crystal, space group, system, theory, remark, result
TiN, #225, "ordered alloy with niobium at a site fraction x = 1/8 on the titanium sublattice, neutral Ti7NbN8 cell of symmetry Fm-3m, in tension along [100], other stresses relaxed", RPBE, -, σ_true at 15% tensile strain 27.8 GPa; σ_true at 17.5% tensile strain 26.9 GPa
RuSi, #221, "uniaxial tension along [111] superimposed on a constant hydrostatic pressure of 8 GPa, other stress components relaxed, stress and strain relative to the hydrostatic state", RPBE, past the first instability in r2SCAN, σ_true at 40% tensile strain 21.8 GPa
MgAl₂O₄, #227, "spinel, [110] tension, all other stress components relaxed", RPBE, -, σ_true at 15% tensile strain 21.8 GPa
CoAl, #221, "tensile loading in the [100] direction, uniaxial stress state", RPBE, past the first instability in r2SCAN, σ_true at 42.5% tensile strain 33.3 GPa; σ_true at 45% tensile strain 35.1 GPa; σ_true at 47.5% tensile strain 36.5 GPa; σ_true at 50% tensile strain 37.7 GPa; σ_true at 52.5% tensile strain 38.6 GPa; σ_true at 55% tensile strain 39.3 GPa
CdTe, F-43m, "in uniaxial strain normal to (111), lateral lattice held", r2SCAN, -, σ_true at 1.2% tensile strain 0.79 GPa; σ_true at 3% tensile strain 1.93 GPa; σ_true at 6% tensile strain 3.64 GPa; σ_true at 9% tensile strain 5.04 GPa; σ_true at 12% tensile strain 5.96 GPa; σ_true at 13.5% tensile strain 6.08 GPa
BN, #186, "wurtzite-type, stretched along [10-10] with transverse and shear stresses relaxed to zero", RPBE, -, σ_true at 1% tensile strain 8.54 GPa; σ_true at 2.5% tensile strain 20.6 GPa; σ_true at 5% tensile strain 38.1 GPa; σ_true at 7.5% tensile strain 52.2 GPa; σ_true at 8.8% tensile strain 57.1 GPa; σ_true at 10% tensile strain 61.3 GPa
HfC, #225, "tensile loading in the [110] direction, uniaxial stress state", PBEsol, -, σ_true at 1% tensile strain 4.34 GPa; σ_true at 2.5% tensile strain 10.5 GPa; σ_true at 5% tensile strain 20.1 GPa; σ_true at 7.5% tensile strain 28.5 GPa; σ_true at 10% tensile strain 35.8 GPa; σ_true at 12.5% tensile strain 42.1 GPa
Ag, #225, "tensile loading in the [111] direction, uniaxial stress state", PBEsol, past the first instability in r2SCAN, σ_true at 10% tensile strain 10.8 GPa; σ_true at 12.5% tensile strain 12.3 GPa; σ_true at 15% tensile strain 13.4 GPa; σ_true at 17.5% tensile strain 14.2 GPa; σ_true at 20% tensile strain 14.6 GPa; σ_true at 22.5% tensile strain 14.8 GPa
Re, P63/mmc, "in tension along [2-1-10], other stresses relaxed", PBEsol, "in r2SCAN the structure is unstable, or nearly so, even before it's strained", σ_true at 1% tensile strain 4.73 GPa; σ_true at 2.5% tensile strain 10.9 GPa; σ_true at 5% tensile strain 16.8 GPa; σ_true at 7.5% tensile strain 20.0 GPa; σ_true at 8.8% tensile strain 21.5 GPa; σ_true at 9.4% tensile strain 21.9 GPa
GaAs, #216, "ordered alloy with manganese at a site fraction x = 1/8 on the gallium sublattice, charge-neutral Ga₇MnAs₈ cell with F-43m symmetry, under [111] uniaxial tensile stress, remaining stresses zero", PBEsol, -, σ_true at 15% tensile strain 12.3 GPa; σ_true at 17.5% tensile strain 12.7 GPa; σ_true at 20% tensile strain 12.5 GPa; σ_true at 22.5% tensile strain 6.76 GPa
Co, P63/mmc, "in tension along [0001], other stresses relaxed", r2SCAN, past the first instability in PBEsol, σ_true at 12.5% tensile strain 27.9 GPa; σ_true at 15% tensile strain 30.4 GPa; σ_true at 17.5% tensile strain 32.1 GPa; σ_true at 18.8% tensile strain 32.9 GPa; σ_true at 19.4% tensile strain 33.4 GPa; σ_true at 20% tensile strain 33.9 GPa
TiO₂, #136, "rutile-type structure, uniaxial tension along [100], other stresses relaxed", RPBE, past the first instability in r2SCAN, σ_true at 17.5% tensile strain 21.8 GPa; σ_true at 20% tensile strain 23.2 GPa; σ_true at 22.5% tensile strain 24.0 GPa; σ_true at 25% tensile strain 24.4 GPa; σ_true at 27.5% tensile strain 24.1 GPa; σ_true at 30% tensile strain 23.8 GPa
TiAl, #123, "L1₀, uniaxial tension along [110], other stresses relaxed", r2SCAN, -, σ_true at 1% tensile strain 1.63 GPa; σ_true at 2.5% tensile strain 3.86 GPa; σ_true at 5% tensile strain 6.75 GPa
Ru, #225, "uniaxial tension along [100] superimposed on a constant hydrostatic pressure of 8 GPa, other stress components relaxed, stress and strain relative to the hydrostatic state", PBEsol, past the first instability in r2SCAN, σ_true at 25% tensile strain 56.8 GPa; σ_true at 27.5% tensile strain 56.9 GPa; σ_true at 30% tensile strain 56.7 GPa; σ_true at 32.5% tensile strain 55.3 GPa
W, Im-3m, "ordered alloy with Si on 1 of 16 W sites, neutral W15Si cell of symmetry Pm-3m, in tension along [100], other stresses relaxed", r2SCAN, -, σ_true at 1% tensile strain 3.82 GPa; σ_true at 2.5% tensile strain 9.08 GPa; σ_true at 5% tensile strain 16.5 GPa; σ_true at 7.5% tensile strain 21.9 GPa; σ_true at 10% tensile strain 24.7 GPa; σ_true at 12.5% tensile strain 26.3 GPa
WC, #187, "structure type WC, uniaxial strain ⊥ (0001), laterally clamped", PBEsol, past the first instability in r2SCAN, σ_true at 33% tensile strain 108.2 GPa; σ_true at 36% tensile strain 105.8 GPa
Ni₃Si, #221, "L1_2 structure, uniaxial tension along [111], all other stress components relaxed", PBEsol, past the first instability in r2SCAN, σ_true at 10% tensile strain 26.3 GPa; σ_true at 12.5% tensile strain 30.0 GPa; σ_true at 15% tensile strain 32.6 GPa; σ_true at 17.5% tensile strain 34.3 GPa; σ_true at 20% tensile strain 35.3 GPa; σ_true at 22.5% tensile strain 35.6 GPa
Cu, #225, "ordered alloy with nickel at a site fraction x = 1/16 on the copper sublattice, Cu₁₅Ni, no net charge, symmetry Im-3m, stretched along [110], other stresses zero", RPBE, -, σ_true at 1% tensile strain 1.26 GPa; σ_true at 2.5% tensile strain 2.71 GPa; σ_true at 5% tensile strain 4.22 GPa; σ_true at 6.2% tensile strain 4.56 GPa; σ_true at 6.9% tensile strain 4.65 GPa; σ_true at 7.5% tensile strain 4.75 GPa
NbN, Fm-3m, "under a constant hydrostatic pressure of 8 GPa, in tension along [111], other stresses relaxed, stress and strain counted from the hydrostatic state", RPBE, "in r2SCAN the structure is unstable, or nearly so, even before it's strained", σ_true at 15% tensile strain 25.2 GPa; σ_true at 17.5% tensile strain 32.1 GPa; σ_true at 20% tensile strain 39.5 GPa; σ_true at 22.5% tensile strain 47.4 GPa; σ_true at 25% tensile strain 55.4 GPa; σ_true at 27.5% tensile strain 62.9 GPa
CuI, #216, "tensile loading in the [110] direction, uniaxial stress state", RPBE, -, σ_true at 15% tensile strain 3.36 GPa
SiC, #216, "tensile loading in the [211] direction, uniaxial stress state", RPBE, -, σ_true at 15% tensile strain 45.1 GPa; σ_true at 16.6% tensile strain 45.8 GPa; σ_true at 17.5% tensile strain 45.3 GPa; σ_true at 18.8% tensile strain 44.4 GPa; σ_true at 20% tensile strain 41.7 GPa
TiB₂, #191, "AlB₂-type, uniaxial tension along [2-1-10], other stress components relaxed", PBEsol, -, σ_true at 1% tensile strain 6.37 GPa; σ_true at 2.5% tensile strain 15.3 GPa; σ_true at 5% tensile strain 28.8 GPa; σ_true at 7.5% tensile strain 40.5 GPa; σ_true at 10% tensile strain 50.4 GPa; σ_true at 12.5% tensile strain 58.5 GPa
InP, #186, "wurtzite-type, stretched along [0001] with transverse and shear stresses relaxed to zero", RPBE, -, σ_true at 1% tensile strain 1.00 GPa; σ_true at 2.5% tensile strain 2.45 GPa; σ_true at 5% tensile strain 4.67 GPa; σ_true at 7.5% tensile strain 6.58 GPa; σ_true at 10% tensile strain 8.09 GPa; σ_true at 12.5% tensile strain 9.05 GPa
Mo, Im-3m, "ordered alloy with Ca on 1 of 16 Mo sites, neutral Mo15Ca cell of symmetry Pm-3m, in tension along [100], other stresses relaxed", RPBE, -, σ_true at 13.8% tensile strain 21.7 GPa; σ_true at 15% tensile strain 21.1 GPa